LDA run on tetragonal InAlPAs (P-4m2) finished: formation enthalpy = -0.36 eV atom⁻¹